Computed values

According to r²SCAN on r²SCAN+rVV10 geometries, reacted XeF2 (split into Xe (with no bond to the surface) and 2 × F (on La)) on (0001) face of hexagonal-phase La2O3 after hydroxylation, with OH at an areal density of 10.0 nm⁻² (coverage 0.83 per nm²) (remark: one of several forms of this termination; the surface is metastable, as it has a lower form; other products may be lower) has an E_vac(with adsorbate) − E_vac(without adsorbate) of 0.98 eV.
At the CCSD(T)//ωB97X-D3(BJ) level, the gas-phase ion-pair formation e⁻ + BCl(NMe2) → BCl⁻ + NMe2⁺ (rearranged) + e⁻ (remark: not checked against measurements) shows a reaction threshold energy from thermochemistry at 0 K of 9.43 eV.
At the rev-vdW-DF2 level, AlH2(hfac) adsorbed on Al/Cu-terminated η2-CuAl(001) (axes b < c < a) (hfac: hexafluoroacetylacetonate) shows a shortest interfacial Al–Cu bond, adsorbate Al to surface Cu of 2.71 angstrom, a nearest-neighbor distance from adsorbate Al to surface Al of 2.84 angstrom, a shortest interfacial H–Al bond, adsorbate H to surface Al of 1.67 angstrom, a shortest interfacial O–Al bond, adsorbate O to surface Al of 1.84 angstrom, a shortest interfacial C–Al bond, adsorbate C to surface Al of 2.21 angstrom and a r_max(Al–H), adsorbate-internal bonds of 1.92 angstrom.
According to HSE06 ΔSCF on r²SCAN+rVV10 geometries, a C atom (in C6H18HfN3; bonded to 3 H and N; C-N 1.46 Å) of the adsorbed product of the step Hf(NMe2)4 → Hf(NMe2)3* + NMe2* on clean AlN(10-10) (coverage 1.08 per nm²) (remark: not checked against measurements; the product may have lower forms) has a C 1s core-level shift (CLS) vs. C bonded to 3 H and N in gas-phase TDMAH, averaged over 8 such atoms of -0.62 eV.
According to rev-vdW-DF2, an interstitial O atom beneath the Ti(0001) surface (1.9 O atoms/nm², most stable site 2.15 to 4.3 Å deep) (remark: magnetic, but relaxed without spin) has a height of O relative to the top atomic plane of the clean surface of -3.34 angstrom, an O–Ti nearest-neighbour distance of 2.08 angstrom and a Bader charge on O of -1.44 e.
At the PBEsol on HSE06 geometries level, the Re_Ga defect in monoclinic Ga2O3 (charge +1, spin 3/2, on the Ga site with 6 O at a mean 2.00 Å, about Cs symmetry, nucleus: Ga with 4 O at 1.82 to 1.85 Å, 3.39 Å from the atom with the most spin, mean of 2 alike) (remark: the isotropic part lacks core polarization) shows an A_iso(⁶⁹Ga) of 22.8 MHz and a Ga-69 dipolar hyperfine constant A_dip (A∥ = A_iso + 2A_dip) of 1.26 MHz.
According to ωB97X-D3(BJ), the gas-phase oxygen atom transfer (OAT) reaction of Mo(CH2CHCHCH2)2 with N2O forming MoO(CH2CHCHCH2)2 and N2 has a triplet-path activation entropy from the free reactants (298 K, 1 bar) of -157.1 J/(mol K) and a ZPE(TS) − ZPE(separated reactants) for the triplet channel of -0.4 kJ/mol.
At the PBE0-D3(BJ)/SMD//B3LYP-D4 with 12 explicit outer waters level, the aqueous half-reaction [TiF(OH)4(H2O)]⁻ + e⁻ ⇌ [TiF(OH)4]²⁻ + H2O (remark: the method's mean absolute error on like measurements is 0.19 V) shows a standard electrode potential vs SHE of -0.94 V.
According to HSE06, the Sc_Si defect in 3C-SiC (in its lowest form at each charge) (remark: not checked against measurements) has a one third of the trace of the isotropic elastic dipole tensor, Tr(P)/3, in the -1 charge state with the Fermi energy at the valence-band edge (positive if the defect expands the lattice) of 14.7 eV.
At the ωB97M-V//ωB97X-D3(BJ) level, Si(CH3)4 + CH3 → Si(CH2)(CH3)3 + CH4 (abstraction, gas phase) shows a ΔrH(298 K) of -13.9 kJ/mol, a reaction free energy ΔG at 100 °C and 1 bar of -22.4 kJ/mol, a reaction free energy ΔG at 200 °C and 1 bar of -24.2 kJ/mol, a reaction free energy ΔG at 300 °C and 1 bar of -25.8 kJ/mol and a reaction free energy ΔG at 400 °C and 1 bar of -27.2 kJ/mol.
According to PBEsol on r²SCAN+rVV10 geometries, an unsupported 6-cation-layer (001) slab cleaved from ferroelectric o-Hf0.5Zr0.5O2 (Pca21) (polar axis c, Hf and Zr in alternate planes, 1×2 cell, with 2 × (OH⁻ added on the positive face and H⁺ added on the negative face), doped with 1 Be for Hf and 1 O vacancy per 53 Å² cell, dopants in the outermost cation layer at the polarization's negative face) (remark: not checked against measurements; includes a lasting rearrangement of the host; sensitive to the arrangement of H) has a change in vacuum-level offset upon doping (positive-polarization face minus negative-polarization face) of -0.27 eV.
According to r2SCAN, an O atom (bonded to 3 Ga; 2.70 Å from the defect) at an O vacancy (charge 0; the missing O was bonded to 1 In and 2 Ga; nearest metals In at 1.6 Å, Ga at 1.7 Å, Ga at 2.4 Å, Ga at 3.2 Å and Ga at 3.7 Å) in a-InGaO (In:Ga = 1:2) (remark: not checked against measurements; a learned potential made the glass; with the core hole its sign may differ) has an initial-state contribution to the O 1s binding energy shift from the average over O atoms in the defect-free film of 0.02 eV and an initial-state oxygen 1s core-electron binding energy minus that of the same atom without the defect of -0.03 eV.
At the r2SCAN level, the Mn_i defect in tungsten oxide WO3 (P21/c, No. 14) (remark: a lower state may be missing) shows a number of unpaired electrons (q = +7) of 2, a number of unpaired electrons (q = +4) of 3, a number of unpaired electrons (q = +3) of 4, a number of unpaired electrons (q = +2) of 5, a Mn site-projected magnetic moment inside the PAW augmentation sphere, defect charge +4 of 2.91 μ_B and a Mn site-projected magnetic moment inside the PAW augmentation sphere, defect charge +3 of 3.76 μ_B.
At the r²SCAN+rVV10//rev-vdW-DF2 level, the reaction of adsorbed CH3OH with adsorbed O to give adsorbed CH3O and adsorbed OH on Ru(0001) pre-covered with 5.9 O atoms per nm² (1.02 nm² cell) (remark: not checked against measurements) shows a ΔrE for separately adsorbed species of 0.33 eV.
At the DD-PBE0 on HSE06 geometries level, a nearest-neighbor Be_C–Al_C pair in cubic diamond (C) (charge 0, spin 1/2, about Cs symmetry, nucleus: C with 3 C at 1.51 to 1.58 Å, 1 Be at 1.64 Å and 1 Al at 2.17 Å, 4.11 Å from the atom with the most spin) shows a ¹³C Fermi contact term a of 9.06 MHz, an axial component b of the carbon-13 hyperfine tensor (A∥ = a + 2b) of 4.39 MHz and a net spin within the atom's Voronoi cell of 0.032 electrons.
According to r²SCAN ΔSCF on r²SCAN+rVV10 geometries, a surface Ga atom (bonded to 3 N, and to I of the adsorbate; level with the adsorbate-free surface's top heavy atom) beside reacted SiH2I2 (split into H2ISi (on Ga and N) and I (on Ga)) on clean GaN(10-10) (coverage 1.01 per nm²) (remark: its lab check passed, but had no case like this; its calibration, in a metal, may not carry over; other products may be lower) has an EB(Ga 2p3/2) (adsorbate-free surface E_vac = 0, calibrated to one experimental line) of 1122.45 eV.
At the r²SCAN+rVV10 level, a zero-bias MIM junction of FE HfO2(001) (Pca2_1) with Cr(110) on both sides (8 cation planes thick, bcc Cr strained to fit the film, abrupt single-domain model, polarization counted from cubic fluorite, planes counted from the interface that the polarization points away from) (remark: not checked against measurements; the electrode is strained by up to 5.4%) shows a Bader charge averaged over the cations in cation plane 7 of 2.65 e and a Bader charge averaged over the cations in cation plane 8 of 2.23 e.
According to DD-r²SCAN, a nearest-neighbor Ge_Al–Cl_O pair in alpha-Al2O3 (in its lowest form at each charge) (remark: the supercell may bias an open shell's anisotropy; not checked against measurements) has a lowest eigenvalue of the elastic dipole tensor in charge state -1, with the Fermi level at the VBM (positive for lattice expansion) of 28.2 eV, an intermediate principal value of the elastic dipole tensor (positive = expansive) for charge state -1, Fermi level at the VBM of 47.2 eV and a P1 in the -1 charge state for EF = Ev (elastic dipole principal values ordered P1 ≥ P2 ≥ P3, positive for dilatation of the crystal) of 55.5 eV.
At the ωB97X-D3(BJ) level, the reactant complex of the gas-phase protolysis Ta(CH3O)3F2 + CH3OH → Ta(CH3O)4F + HF (singlet) shows a H–F distance (bond formed in the reaction) of 2.14 angstrom and a hydrogen-fluorine bond order from Mayer analysis for the bond that the reaction forms of 0.00.
At the HSE06-D3(BJ)//r²SCAN+rVV10 level, the etch step (*N)2(*NH)SiCl + HF(g) + H2O(g) → (*N)2SiClF + *NH2 + H2O(g) (HF breaking the Si-N back bond (to *NH), with H2O as the proton's relay) on β-Si3N4(0001) surface with 6.0 Cl atoms and 6.0 NH groups per nm² (1.50 nm² cell) (remark: one edge is a state of the slab's back; the path runs on past a lower adduct) shows a calculated thin-slab band gap including surface states after the reaction step and removal of any gaseous product of 4.97 eV, a vacuum-referenced energy of the slab's highest occupied state after reaction and desorption of any volatile product of -7.20 eV and an E_LUMO of the reacted slab (E_vac = 0, any gas product removed) of -2.23 eV.
According to PBEsol, the band of the Si-O stretch of OH bonded to Hf and Si (one mode per cell) at the reacting site before the step O-HfBr3* + H → O-HfBr2* + HBr (earlier: HfBr4 binds at O-H and loses Br as HBr) on alpha-cristobalite SiO2 (101) surface carrying 4.9 × 10¹⁴ single silanols/cm² (1.6 nm² cell) has an average bond length for the stretching mode of 1.687 angstrom.
At the LC-ωPBE-D3(BJ)/SMD//B3LYP-D4 level, the aqueous reaction Si(NH2)F2-N(SiH3)2 + F⁻ + NH4⁺ (Si–N cleavage, silicon nitride cluster model) (3 further explicit waters, etchant at 1 mol/L, its parts already together, associative path) (remark: this method missed its lab check; probably overstates the barrier, as another protonated group would leave first; counts from a minimum that may not be reached; ωB97M-V's Si-N barriers are far below those from measured etch rates) shows a Gibbs free energy barrier at 25 °C (largest rise from the reactants or any preceding minimum, including off-path minima) of 48.7 kJ/mol and a log10 of the pseudo-first-order Eyring rate constant per bond in s⁻¹ at 25 °C and 1 mol/L preassociated etchant of 4.3.
At the LC-ωPBE-D3(BJ)/SMD//B3LYP-D4 level, Si–Si bond cleavage by aqueous NH2O⁻ at the (100)-like Si(OH)F-Si edge site of the H-terminated Si10 cage cluster (3 further explicit waters, etchant at 1 mol/L, associative path) (remark: this method missed its lab check; the change with temperature is unreliable) shows a common logarithm of the transition-state theory (TST) rate per bond per second in 1 molar etchant at 80 °C of 7.9.
According to PBEsol on r²SCAN geometries, Fe migration by the vacancy mechanism in RuSi (Pm-3m) (on Si's site, paired with a vacancy of Si) (remark: not checked against measurements) has a solute–vacancy binding energy (positive = attractive) of -0.07 eV.
At the r2SCAN level, magnesium substituted for silicon at the (011) twin boundary in MnP-structured NiSi (1.51 solute atoms per nm²) (remark: not checked against measurements; the solute's site lies off the boundary plane) shows a segregation energy from the same sort of site in bulk NiSi (negative if bound) at the most stable site of 0.09 eV.
According to r²SCAN-D4//rev-vdW-DF2, solid Os(C14H15)(C5Me5) (C14H15 has SMILES Cc1c2c(c(C)[c-]3cccc13)CCC2) (molecular crystal, space group P-1, 2 formula units per primitive cell, hypothetical packing copied from the Ru analogue) (remark: the same calculation in rev-vdW-DF2 missed its lab check on differences between like compounds) has a magnitude of the static lattice energy (vibrations neglected) of 122.0 kJ/mol, a ΔH_sub(298 K) of 117.7 kJ/mol and a D4 term of the sublimation energy excluding zero-point and thermal effects of 86.8 kJ/mol.
At the HISS + one-dimensional multiphonon theory with HSE06 coupling level, the Co_Hf defect in zircon-type HfSiO4 (net spin 5 μB at charge 0 and 4 μB at charge -1) (remark: the carrier moves to other atoms on the way, and a lower barrier may exist; near or past the s-wave limit, so it only shows fast capture; such values missed their lab check badly, and real capture can be far faster) shows a hole trapping cross-section at 300 K, direct multiphonon mechanism, trap charge -1 before capture of 2.7e-14 cm².
According to HSE06, the Cr_Ti defect in rutile (TiO2) (net spin 1 μB at charge +1 and 2 μB at charge 0) (remark: depends on the cell's size; such energies were too low in their lab check) has a vertical transition energy for radiative electron capture, initial charge state +1 of 1.55 eV.
At the r²SCAN+rVV10 level, a freestanding (111)-oriented cubic fluorite CeO2 (Fm-3m) film 5 cation layers thick (in-plane lattice relaxed, with areas as cut, bare) (remark: not checked against measurements; the k-mesh can miss a band edge) shows an average bulk-based EA of the two surfaces of 4.56 eV.
According to r²SCAN+rVV10, BF3 adsorbed on bare rutile SnO2(110) (coverage 0.78 per nm², intact) (remark: at best metastable, as a reacted form is lower in r2SCAN+rVV10) has a slab deformation energy of 0.57 eV, an adsorbate deformation energy of 1.88 eV, an interaction energy of the deformed adsorbate and surface of -3.52 eV, an adsorption energy contribution from nonlocal vdW correlation of -0.30 eV, a ZPE change on adsorption of 0.04 eV and a harmonic wavenumber of the highest-frequency adsorbate mode of 1341 cm^-1.
According to transition-state theory on PBEsol, a single yttrium atom on the (111) face of palladium (remark: the same calculation in r2SCAN+rVV10 missed its lab check on barriers) has a hop frequency per pathway in the easiest direction at 25 °C of 2.1e+10 s⁻¹ and a hop frequency per pathway in the easiest direction at 100 °C of 5.1e+10 s⁻¹.
According to r2SCAN, a Zn atom (neighbours O at 1.90, 1.93 and 2.08 Å; H at 1.68 Å; nearest metal Ga at 3.05 Å; 1.68 Å from the defect) at an O vacancy with one H 4.0 Å away (charge -1; as H on metal; the missing O was bonded to 2 Ga and 2 Zn; the metals nearest to the vacant site are Ga at 1.3 Å, Zn at 1.8 Å, Zn at 2.0 Å, Zn at 3.1 Å and Ga at 3.6 Å) in amorphous 1:3:6 indium-gallium-zinc oxide (remark: such values missed their lab check; a learned potential made the glass; metals trap two of the electrons, and in HSE06 such forms are almost never as stable as charge +1; includes a lasting rearrangement of the glass) has a C_Q(⁶⁷Zn) of -17.4 MHz and an electric-field-gradient (EFG) asymmetry η of 0.45.